Calculations on a neutral missing La atom in monoclinic Cr2La2C3 (No. 12) (28-atom cell, from the pure elements) with r2SCAN yield a formation energy E_f of 2.5 eV.
With r2SCAN+D3(BJ)-ATM, we obtain for a neutral P-on-As antisite in tetragonal ordered In0.5Ga0.5P0.5As0.5 (No. 115) (32-atom cell, from the pure elements) a formation energy E_f of -0.1 eV.
Calculations on a neutral Ta-on-W antisite in tetragonal Mo2WTa (No. 123) (32-atom cell, from the pure elements) with PET-MAD-S 1.6 (machine-learned potential) yield a formation energy E_f of -0.4 eV.
With r2SCAN+rVV10, we obtain for a neutral O vacancy (site 10 of 12) in W2CrTeO12 (P1) (32-atom cell, from the pure elements) (remark: doubtful: it includes the strain energy of another functional's geometry) a formation energy E_f of 2.1 eV.
With r2SCAN+SOC, we obtain for a neutral missing Ca atom (next to 6 Ca and 6 Sr) in trigonal LaCa4Sr2 (No. 156) (28-atom cell, from the pure elements) a formation energy E_f of 1.2 eV.
With MACE-MPA-0 (machine-learned potential), we obtain for a neutral missing Te atom in tetragonal Pd5CrTe (No. 123) (28-atom cell, from the pure elements) (remark: not the ground state) a formation energy E_f of 2.4 eV.
Calculations on a neutral missing In atom (site 2 of 2) in tetragonal ordered Zr3In0.75Ga0.25 (No. 123) (32-atom cell, from the pure elements) with LDA (remark: doubtful: it includes the strain energy of another functional's geometry) yield a formation energy E_f of 4.0 eV.
Calculations on neutral H at an interstitial site in monoclinic Al3Ga3ScN7 (No. 8) (42-atom cell, from the pure elements) with LDA (remark: doubtful: it includes the strain energy of another functional's geometry) yield a formation energy E_f of 1.8 eV.
With PBEsol, we obtain for a neutral missing Ga atom (next to 4 P) in monoclinic Ga3In2P3S3 (No. 6) (33-atom cell, from the pure elements) (remark: doubtful) a formation energy E_f of 4.2 eV.
Calculations on a neutral missing Cd atom (next to 2 Se and 2 Te) in orthorhombic ordered Cd0.6Zn0.4Se0.8Te0.2 (No. 44) (30-atom cell, from the pure elements) with PBEsol (remark: doubtful: it relaxed to a cell whose proportions differ from the given one's by over 8%) yield a formation energy E_f of 2.1 eV.
With HSE06, we obtain for a neutral missing Al atom in monoclinic Al2InNiRh2Hf3 (No. 8) (27-atom cell, from the pure elements) (remark: doubtful: it includes the strain energy of another functional's geometry) a formation energy E_f of 3.3 eV.
With r2SCAN, we obtain for a neutral Cd-on-Pb antisite in hexagonal Pb3CdZr5 (No. 193) (36-atom cell, from the pure elements) a formation energy E_f of 1.0 eV.
With vdW-DF2, we obtain for a neutral missing Ga atom in tetragonal Al2GaLa5 (No. 140) (32-atom cell, from the pure elements) (remark: doubtful: it includes the strain energy of another functional's geometry) a formation energy E_f of 1.6 eV.
With SevenNet-0 (machine-learned potential), we obtain for a neutral Mg-on-In antisite in SrMg5In2 (Immm) (24-atom cell, from the pure elements) a formation energy E_f of 0.9 eV.
Calculations on a neutral Cu interstitial in Mg3CdZn4S8 (Cm) (32-atom cell, from the pure elements) with PBEsol yield a formation energy E_f of 2.4 eV.
With TM, we obtain for a neutral missing Zr atom in hexagonal ZrHfCGe (No. 187) (32-atom cell, from the pure elements) (remark: doubtful: it includes the strain energy of another functional's geometry) a formation energy E_f of 5.1 eV.